DFT results

Compound; Symmetry; System; experimental value; Theory; Result
scandium lead selenide (Sc₂PbSe₄); Pnma; in the Sc₂PbS₄ lattice; -; DFT-PBE; mean electron mass 0.54 electron masses
rhombohedral Sb; -; P = 2 GPa; Sb (rhombohedral, R-3m) at ambient pressure: melting point = 904 K; DFT-PBEsol; melting point 744.6 K
magnesium osmium hydride (Mg₂OsH₆); Fm-3m; under biaxial strain of +2% in the (111) plane, other dimensions fixed; -; DFT-PBEsol; "energy relative to the unstrained cell 3.589 meV/atom; mean in-plane stress, positive in tension 3.741 GPa"
zirconium selenide (ZrSe₂); P4₂/nmc; P = 2 GPa; -; MACE-MPA-0 (machine-learned potential); volume 23.6 Å³ per atom
Na2Cu2SeTe; P4mm; -; -; PET-OMAD-S (machine-learned potential); volume 20.3 Å³ per atom
W; Im-3m; -1.5% (001) biaxial strain; -; EAM (force field); "energy relative to the unstrained cell 12.73 meV/atom; mean in-plane stress, positive in tension -8.617 GPa"
cuprite (Cu₂O); -; uniaxial strain ∥ [001]: +1.5%; -; LDA+U; "energy relative to the unstrained cell 0.085 meV/atom; uniaxial stress, positive in tension 0.147 GPa"
LaSrRbTeO₆; F-43m; -; -; DFT-PBE; volume 16.0 Å³ per atom
potassium lanthanum hafnium oxide (KLaHf₂O₆); Amm2; -; -; DFT-PBEsol; mean electron mass 0.64 electron masses
ordered SrZr₀.₅Ti₀.₅O₃; Pmna; -; -; optB86b-vdW; calculated smallest direct gap 2.047 eV
ordered Sn₀.₅Si₀.₅Ge₂Pb; Amm2; -; -; DFT-PBE; volume 29.4 Å³ per atom
hafnium zirconium molybdenum nitride (HfZrMoN₃); Imm2; -; -; MACE-MPA-0 (machine-learned potential); "shear modulus (Hill average) 85.34 GPa; Young's modulus (Hill average) 228.8 GPa; Poisson's ratio (Hill average) 0.340; longitudinal speed of sound in a polycrystal 6.131 km/s; transverse speed of sound in a polycrystal 3.016 km/s; elastic Debye temperature 440.1 K"